The (011) surface of Hf3C2N (Immm, orthorhombic) (terminated by N over Hf) was studied in r2SCAN meta-GGA, where its electron work function equals 4.69 eV.

A vanadium antisite on the Sc site in scheelite-type VScO4 (I4_1/a, tetragonal) (optimal growth conditions for forming the defect) was studied in r2SCAN with HSE06 band edges, where its defect formation energy ΔHD,q (q = +2, EF = EV) equals -2.61 eV, its defect formation energy ΔHD,q (q = +1, EF = EV) equals -1.09 eV, its defect formation energy ΔHD,q (q = 0, EF = EV) equals 1.06 eV and its defect formation energy ΔHD,q (q = -1, EF = EV) equals 4.38 eV.

The (001) surface of MnBiS2Cl (Pnma, orthorhombic) (terminated by Mn over S, from the bulk band edges) was studied in HSE06 hybrid DFT, where its CBM depth below vacuum equals 4.18 eV.

Within r2SCAN+rVV10, the (101) surface of CH3NH3AsO2·H2O (P2_1, monoclinic) (terminated by 2 H over O, from the bulk band edges) is found to have an ionization potential (IP) of 4.91 eV.